Simulation summary

Cu₆ZnO₈ (Fm3̄m, #225), Mn atom occupying a Zn lattice site, 1 in every 4 substituted / r²SCAN+rVV10 (remark: doubtful: it includes the strain energy of another functional's geometry) / substitution energy E_sub -1.9 eV
isoferroplatinum (FePt₃), As atom occupying a Pt lattice site, 1 in every 24 substituted / r²SCAN+rVV10 (remark: not the ground state; doubtful: it includes the strain energy of another functional's geometry) / substitution energy E_sub 0.8 eV
Ga₄GeSb₂Se (I4̄2m, #121), S atom occupying a Sb lattice site, 1 in every 10 substituted / r²SCAN+D3(BJ)-ATM (remark: doubtful) / substitution energy E_sub -0.6 eV
ZrP (R3m, #160), As atom occupying a P lattice site (site 2 of 2), 1 in every 14 substituted / HSE06 / substitution energy E_sub 0.7 eV
CdHg3Te4 (P-4m2), Au substituting for Hg (site 2 of 2), 1 in 12 / r²SCAN+SOC (remark: doubtful: it includes the strain energy of another functional's geometry) / substitution energy E_sub 0.6 eV
Nb₂C (P3̄m1, #164), Si atom occupying a C lattice site, 1 in every 9 substituted / PBEsol / substitution energy E_sub 3.0 eV
K₂HfTaO₆ (Fm3̄m, #225), Rb atom occupying a K lattice site, 1 in every 8 substituted / LDA (remark: doubtful: it includes the strain energy of another functional's geometry) / substitution energy E_sub 0.3 eV
Sc₂InS₄ (I4₁/amd, #141), Se atom occupying a S lattice site, 1 in every 16 substituted / BEEF-vdW (remark: doubtful: it includes the strain energy of another functional's geometry) / substitution energy E_sub 0.4 eV
Zr₅Pt₃ (P6₃/mcm, #193), Mo atom occupying a Zr lattice site (8-fold site), 1 in every 20 substituted / PBEsol / substitution energy E_sub 0.4 eV
Al₈C₃N₄ (R3̄m, #166), S atom occupying a N lattice site (site 2 of 2), 1 in every 12 substituted / MACE-MPA-0 (machine-learned potential) / substitution energy E_sub 2.2 eV
NbWMo₆ (P4/mmm, #123), Bi atom occupying a W lattice site, 1 in every 4 substituted / PBEsol (remark: doubtful) / substitution energy E_sub 2.2 eV
MoSi2-type Ti₂Pd (I4/mmm, #139), Ge atom occupying a Ti lattice site, 1 in every 18 substituted / r²SCAN / substitution energy E_sub -0.3 eV
Ti₂AlN MAX phase, Na atom occupying a Ti lattice site, 1 in every 16 substituted / OFR2 (remark: doubtful: it includes the strain energy of another functional's geometry) / substitution energy E_sub 3.3 eV
Ca₃PdAg₂ (P4/mmm, #123), Au atom occupying a Pd lattice site, 1 in every 4 substituted / N12 / substitution energy E_sub -0.1 eV
NaBi₂TaO₆ (R3, #146), W atom occupying a Ta lattice site, 1 in every 4 substituted / AM05 (remark: doubtful: it includes the strain energy of another functional's geometry) / substitution energy E_sub 3.7 eV
Ga₇P₆As (R3, #146), Si atom occupying a Ga lattice site (site 3 of 3), 1 in every 14 substituted / r²SCAN / substitution energy E_sub 1.7 eV
Zr₃TaWC₅ (R3m, #160), vanadium atom occupying a Zr lattice site (site 3 of 3), 1 in every 12 substituted / r²SCAN+SOC (remark: doubtful: it includes the strain energy of another functional's geometry) / substitution energy E_sub 1.3 eV
Zr₂TiGeO₈ (P2, #3), Sb atom occupying a Ge lattice site, 1 in every 4 substituted / r²SCAN (remark: doubtful: two programs disagree under PBEsol) / substitution energy E_sub 1.7 eV
AgFeZr₂F₁₁ (C2/m, #12), Sc atom occupying a Zr lattice site, 1 in every 4 substituted / r²SCAN+rVV10 / substitution energy E_sub -0.3 eV
YRuRh₂C (Cmmm, #65), Co atom occupying a Rh lattice site, 1 in every 12 substituted / r²SCAN / substitution energy E_sub 0.6 eV
ordered Mg₀.₂₅Hg₀.₅Zn₀.₂₅S (R3m, #160), In atom occupying a Zn lattice site, 1 in every 4 substituted / PET-OMat-S (machine-learned potential) / substitution energy E_sub 0.4 eV
YAu₂Al₄Si (P4/nmm, #129), Cu atom occupying an Au lattice site (5-fold site), 1 in every 8 substituted / r²SCAN+D3(BJ)-ATM+SOC / substitution energy E_sub 1.0 eV
Sc₄SiTe₃ (I4/mmm, #139), Sb atom occupying a Si lattice site, 1 in every 4 substituted / PBEsol / substitution energy E_sub -0.8 eV
La₃Bi₂S (P3̄m1, #164), P atom occupying a S lattice site, 1 in every 4 substituted / PBEsol / substitution energy E_sub 1.1 eV